Calculated properties

The (100) surface of Cs₂RhF₄Cl₂ (space group I4/mmm, tetragonal) (10.4 Å thick layer) was studied in r2SCAN+D3(BJ)-ATM, where its E_vac − E_VBM equals 6.60 eV.
Within HSE06, a neutral Ge vacancy (site 2 of 5) in Sn3Ge5 (space group Cm) (32-atom cell, Ge-rich) (remark: doubtful: it includes the strain energy of another functional's geometry) is found to have a ΔEf of 1.81 eV.
Within HSE06, a film with its surfaces parallel to the (110) planes of AuAg₆Zn₂ (slab thickness of about 11 Å, surface indexed in the ordered cell) is found to have a calculated VBM–CBM gap of 0.00 eV.
Within vdW-DF-cx, WRh₃ (space group Pmmn, orthorhombic) (remark: doubtful: it includes the strain energy of another functional's geometry) is found to have an E_f of -0.27 eV atom⁻¹.
Within r2SCAN+SOC, Mg₂Zn₃SSe₄ (space group R3m, rhombohedral) is found to have an electron effective mass of 0.18 m_e.
Within MVS, a neutral H interstitial in Cu2Si (space group P-62m) (27-atom cell) is found to have a N(E) within ~0.4 eV of EF of 0.234 states/eV per atom.
IrPt2S6 (space group C2/m) was studied in HSE06+D3(BJ), where its N(E) within ~0.2 eV of EF equals 0.261 states/eV per atom.
Within DSH+SOC, Cd₅Zn₃Se₈ (space group P3m1, trigonal) is found to have a calculated maximum gap around the Fermi energy of 1.962 eV and a calculated highest occupied to lowest unoccupied eigenvalue gap of 1.962 eV.
Within PBEsol, a film with its surfaces parallel to the (001) planes of CaLaSi₂ (~13 Å thick, indexed on the ordered crystal's axes, outermost Si replaced by Sn) is found to have a vacuum work function of 3.96 eV.
Within PBEsol, CaPtGe (space group P6̄2m, hexagonal) is found to have an E_f of -0.84 eV atom⁻¹.
The (0001) surface of Ta2Mo3 (space group R-3m) (9.3 Å film) was studied in r2SCAN+SOC, where its N(E) within ~0.2 eV of EF equals 1.000 states/eV per atom.
Within LDA, a (0001) film of InSn3 (about 11 Å thick, with Pb for the outermost In) (remark: doubtful) is found to have a N(E) within ~0.2 eV of EF of 0.622 states/eV per atom.
Within HSE06, the (100) surface of BaAuIn₃ (space group I4mm, tetragonal) (4.7 Å thick layer) is found to have a calculated VBM–CBM gap of 0.00 eV.
A neutral lanthanum monovacancy in LaRh₂P₂ (space group P4/nmm, tetragonal) (vs. pure elements, 40 atoms/cell) was studied in SevenNet-0 (machine-learned potential), where its ΔEf equals 3.55 eV.
Within r²SCAN, a neutral nitrogen monovacancy (site 7 of 8) in Sc₄InGa₃N₈ (space group P3m1, trigonal) (48 atoms per supercell) is found to have an average outward displacement of the defect's nearest neighbors of -0.022 Å and a maximum host-atom displacement of 0.124 Å.
A neutral manganese monovacancy in Ag₂MnGeS₄ (space group I4̄, tetragonal) (vs. pure elements, 32 atoms/cell) was studied in HSE06 (remark: doubtful: it includes the strain energy of another functional's geometry), where its ΔEf equals 4.76 eV.